{"formula": "clean AlN(10-10) slab", "case": "C atom (bonded to H and 2 C; one of 5 alike) of intact adsorbed MgCp2, at a coverage of 1.08/nm²", "xc": "PBEsol ΔSCF on r2SCAN+rVV10 geometries", "remark": "its lab check passed, but had no case like this; partly dissociated, with a bond stretched by over 18%", "binding energy E_b of the carbon 1s level with respect to the vacuum level of the surface without adsorbates (calibrated to one measured line) [eV]": 289.54}
{"formula": "OH-terminated amorphous SiO2 (4.1 OH nm⁻²)", "case": "C atom (in a molecule with no bond to the surface; bonded to 2 H, C and Ga; one of 3 alike) of intact adsorbed GaEt3, at a coverage of 0.69/nm²", "xc": "r2SCAN+rVV10", "remark": "one small patch, and a learned potential made the glass; the surface is metastable, as it has a lower form", "smallest bond length d(C–H) [Å]": 1.09, "longest C–H bond length [Å]": 1.10, "d(C–C) [Å]": 1.53, "d(C–Ga) [Å]": 1.98, "vertical position with respect to the top non-H surface atom prior to adsorption [Å]": 0.1}
{"formula": "the Si adatom on Si-terminated ThSi2-type LaSi2(101)", "case": "top atoms shifted to the lowest form found in the cut's own cell", "xc": "RPBE + transition-state theory with r2SCAN vibrations", "remark": "the same calculation in r2SCAN missed its lab check on pure metals' adatoms; a lower path may exist", "log10[D_d (cm²/s)] along [010] at T = 300 °C": -5.9, "lg(δD) for surface mass transport parallel to [010], δD in cm³/s, T = 100 °C, stoichiometric crystal": -18.4, "lg(δD) for surface mass transport parallel to [010], δD in cm³/s, T = 300 °C, stoichiometric crystal": -15.4, "lg(δD) for surface mass transport parallel to [010], δD in cm³/s, T = 400 °C, stoichiometric crystal": -14.5}
{"formula": "am-InGaZnO4", "case": "Zn atom (with a share of the trapped electrons; neighbours O at 1.95, 2.00 and 2.14 Å; nearest metal Zn at 2.48 Å; 3.54 Å from the defect) at interstitial H (charge -1; as a hydroxyl; nearest metals Zn at 2.3 Å, In at 2.4 Å, Zn at 2.4 Å, Zn at 2.5 Å and Zn at 2.8 Å)", "xc": "LAK ΔSCF on r2SCAN geometries", "remark": "not checked against measurements; a learned potential made the glass; it may ionize in a larger cell; metals trap two of the electrons, and in HSE06 such forms are almost never as stable as charge +1; includes a lasting rearrangement of the glass; without the cell's charged background, about 0.2 eV higher per unit of positive charge", "ΔBE(Zn 2p) relative to the Zn mean in the defect-free film [eV]": -0.72}
{"formula": "amorphous Si3N4 surface with 4.3 NH2 and 4.3 NH groups per nm²", "case": "surface N atom (bonded to H and Si, and to Si of the adsorbate; 0.2 Å below the adsorbate-free surface's top heavy atom) beside reacted SiF4 (split into F3Si (on N) and F (on Si)), at a coverage of 0.86/nm²", "xc": "HSE06 ΔSCF on r2SCAN+rVV10 geometries", "remark": "its lab check passed, but had no case like this; one small patch, and a learned potential made the glass; the surface is metastable, as it has a lower form; other products may be lower", "binding energy E_b of the nitrogen 1s level with respect to the vacuum level of the surface without adsorbates (calibrated to one measured line) [eV]": 402.32, "N 1s BE shift from the substrate signal [eV]": 1.25}
{"formula": "hydroxylated (010) face of beta-Ga2O3, originally bearing 5.8 terminal and 5.8 bridging OH per square nanometer, of which 0.7 per square nanometer are replaced by chlorine", "case": "surface area of 1.37 nm² per cell", "xc": "RPBE//r2SCAN+rVV10", "vacuum potential energy step change from the unmodified surface, relative to the deep-slab potential [eV]": 0.32}
{"formula": "a-GaZnO (Ga:Zn = 1:2)", "case": "O atom (neighbours Zn at 1.88 Å (which has 4 O), Zn at 1.98 Å (4 O), Ga at 2.09 Å (4 O), Zn at 2.10 Å (4 O); 3.03 Å from the defect) at an O vacancy (charge +1; the missing O was bonded to 1 Ga and 3 Zn; nearest metals Ga at 1.9 Å, Zn at 2.2 Å, Zn at 2.3 Å, Zn at 2.5 Å and Zn at 3.5 Å)", "xc": "HSE06 on r2SCAN geometries", "remark": "a learned potential made the glass; it may ionize in a larger cell; this form is never the stable one in HSE06", "integrated s spin density within the atom's PAW sphere [electrons]": 0.010, "p-projected spin density integrated over the atomic PAW sphere [electrons]": 0.040}
{"formula": "t-phase Hf0.5Zr0.5O2 (space group P42/nmc) with 6.25 cation% Ce", "case": "0% biaxial strain relative to the polar phase's (001) plane, lowest-energy orientation for this phase, one Hf15Zr15Ce2O64 SQS cell", "xc": "DFT (PBEsol)", "remark": "the same calculation in r2SCAN+rVV10 missed its lab check", "orientationally averaged static dielectric constant, clamped cell": 71.9, "static permittivity normal to the film at fixed strain, with its fourfold axis in the film's plane": 97.4, "lowest eigenvalue of the clamped static dielectric tensor": 20.1, "intermediate principal low-frequency dielectric constant at constant strain, ionic plus electronic": 90.7, "largest principal low-frequency dielectric constant, clamped (fixed strain)": 104.9}